PBEsol+U run on LiMg6AlO8 (space group P4/mmm) finished: calculated lowest direct band-gap energy E_dir = 3.906 eV
MACE-MPA-0 (machine-learned potential) run on In3B2P2As3 (space group R3m) finished: Voigt–Reuss–Hill shear modulus = 23.12 GPa, isotropic Young's modulus in the Voigt–Reuss–Hill (VRH) scheme = 62.42 GPa, elastic stiffness coefficient c11 = 105.0 GPa, elastic stiffness coefficient c12 = 47.77 GPa, elastic stiffness coefficient c13 = 44.62 GPa, elastic stiffness coefficient c33 = 145.7 GPa
rVV10 run on tin oxide SnO (space group Pmn2₁, orthorhombic), at 1 gigapascals finished: distance from Sn to its farthest first-shell neighbor = 2.193 angstrom, relative change in volume ΔV/V0 = -4.738 %
PBE run on CuPt-type Ga₂AsSb finished: avg. NN distance rNN = 2.549 angstrom, a-axis length = 4.240 angstrom, lattice parameter c = 20.78 angstrom, ⟨d⟩ from the Ga site to its 4 NNs = 2.598 angstrom